Compound  Space group  Case  Functional  Remark  Substitution energy [eV]
Pd2AuBi  Fm-3m  Sb replacing Bi (Sb_Bi), 1 in 8  DFT-PBEsol  -  -0.4
Au5AgGa  P4/mmm  Al replacing Ga (Al_Ga), 1 in 4  hybrid DFT (HSE06)  doubtful: it includes the strain energy of another functional's geometry  -0.5
Fe3Al  Fm-3m  V substituting for Fe (next to 4 Al and 4 Fe), 1 in 24  DFT (r2SCAN)  doubtful: it includes the strain energy of another functional's geometry  0.2
ZrTaIr2Si2  P21/m  Al replacing Si (Al_Si) (9-fold site), 1 in 8  r2SCAN+D3(BJ)-ATM+SOC  doubtful: it includes the strain energy of another functional's geometry  0.8
Y4SiGeTe2  P2/m  Se replacing Te (Se_Te) (site 1 of 2), 1 in 8  DFT-PBEsol  -  -0.7
Sr5Mg  R32  Hf substituting for Sr (next to 3 Mg and 9 Sr), 1 in 20  DFT-PBEsol  -  2.5
Hf3Co2Zn3  P31m  Ni substituting for Co, 1 in 6  DFT (r2SCAN)  -  -0.4
V9Te8  P1  Nb replacing vanadium (Nb_V) (site 1 of 9), 1 in 18  DFT (r2SCAN)  -  -0.1